Computed values

At the PBEsol level, Be2AlGaSi2P6 (P1, triclinic) shows a harmonic average of the effective mass of holes over crystal directions of 0.401 m_e.

According to PBEsol+D3, PbCaSn2O6 (P4/mmm) (remark: doubtful) has a harmonic average of the effective mass of holes over crystal directions of 1.411 m_e.

At the MGGAC level, Zn4HgSeTe4 (P1, triclinic) shows a harmonic average of the effective mass of holes over crystal directions of 0.291 m_e.

At the PBEsol level, fergusonite LuNbO4 (C2/c) (+1% uniaxial strain along [010]) shows a harmonic average of the effective mass of holes over crystal directions of 1.745 m_e, an E_strain of 0.734 meV per atom and an axial stress under uniaxial loading (tensile positive) of 1.988 GPa.

According to LDA+U, Li3CrO3H3 (R3, rhombohedral) has a harmonic average of the effective mass of holes over crystal directions of 2.936 m_e.

At the PBEsol level, LiCd2InTe4 (lithium cadmium indium telluride) (I-42m, tetragonal) (remark: doubtful) shows a harmonic average of the effective mass of holes over crystal directions of 0.251 m_e.

At the BEEF-vdW level, B6P5As (Cm) (+3.38% shear strain between [001] and [010]) shows a harmonic average of the effective mass of holes over crystal directions of 0.281 m_e.

At the r2SCAN+rVV10 level, MgAlInHfO6 (R3, rhombohedral) (remark: doubtful) shows a harmonic average of the effective mass of holes over crystal directions of 3.045 m_e.

At the r2SCAN+D3(BJ) level, C9H4BrN3S2 (P2_1/c, monoclinic) shows a harmonic average of the effective mass of holes over crystal directions of 3.489 m_e.

According to rVV10, C4H8CuN2O4 (P2_1/c, monoclinic) (pressure: 2 GPa) has a harmonic average of the effective mass of holes over crystal directions of 3.738 m_e and a largest on-site spin moment of 0.607 μ_B.

According to r2SCAN, In2Ga5P7 (indium gallium phosphide) (R3m, rhombohedral) (uniaxial strain ∥ [0001]: +4.5%, transverse dimensions constant) has a harmonic average of the effective mass of holes over crystal directions of 0.286 m_e, an E_strain of 21.70 meV per atom and an axial stress under uniaxial loading (tensile positive) of 6.953 GPa.

At the r2SCAN level, Li2SnGeS4 (Cm) (-1.5% biaxial strain in the (100) plane) (remark: doubtful) shows a harmonic average of the effective mass of holes over crystal directions of 0.636 m_e.

According to r2SCAN, FrCrSe2 (francium chromium selenide) (R-3m, rhombohedral) has a harmonic average of the effective mass of holes over crystal directions of 0.594 m_e, a G_Hill of 28.95 GPa, a VRH-averaged elastic modulus E of 71.86 GPa, an elastic modulus C11 of 89.20 GPa, an elastic modulus C12 of 22.87 GPa and an elastic modulus C13 of 24.80 GPa.

According to LDA, K2HgSiTe4 (P4/nbm, tetragonal) (P-42m site ordering, fraction of unlike pairs = 100%) has a harmonic average of the effective mass of holes over crystal directions of 1.005 m_e.

At the HSE06+D3(BJ) level, C6H8Al2O4 (P-1, triclinic) (remark: doubtful) shows a harmonic average of the effective mass of holes over crystal directions of 1.154 m_e.

According to r2SCAN, ordered Ga1.5Al0.5O3 (Cmc2_1, orthorhombic) (remark: doubtful) has a harmonic average of the effective mass of holes over crystal directions of 1.397 m_e.

At the GLLB-SC level, K2PdHg2Cl8 (potassium palladium mercury chloride) (C2/m, monoclinic) (under biaxial strain of +1.5% in the (100) plane) (remark: doubtful) shows a harmonic average of the effective mass of holes over crystal directions of 3.523 m_e.

At the r2SCAN level, KAuSe (potassium gold selenide) (Cmcm, orthorhombic) shows a harmonic average of the effective mass of holes over crystal directions of 0.809 m_e.

According to rMS-RPBEl, InBN2 (P3m1) has a harmonic average of the effective mass of holes over crystal directions of 0.343 m_e.

At the PBEsol level, Pb2HgS2Cl2 (C2/m, monoclinic) (under biaxial strain of +1% in the (001) plane) (remark: doubtful: it relaxed to a cell whose proportions differ from the given one's by over 8%) shows a harmonic average of the effective mass of holes over crystal directions of 2.685 m_e, an E_strain of 0.977 meV per atom and a mean in-plane stress σ_∥ (positive = tensile) of 0.602 GPa.

At the rSCAN level, MgTiO3 (magnesium titanium oxide) (P4mm, tetragonal) (remark: doubtful) shows a harmonic average of the effective mass of holes over crystal directions of 1.396 m_e.

According to PBEsol, Ga7P2As3Sb2 (Cm, monoclinic) (pressure: 2 GPa) (remark: doubtful: the gap is so narrow that the bands may be inverted) has a harmonic average of the effective mass of holes over crystal directions of 0.213 m_e.

According to r2SCAN, Sc2AlBN4 (Pm, monoclinic) has a harmonic average of the effective mass of holes over crystal directions of 0.660 m_e.

At the PBEsol level, LiAgB2S4 (I-4) (+3.38% shear strain between [110] and [001]) (remark: doubtful) shows a harmonic average of the effective mass of holes over crystal directions of 0.996 m_e.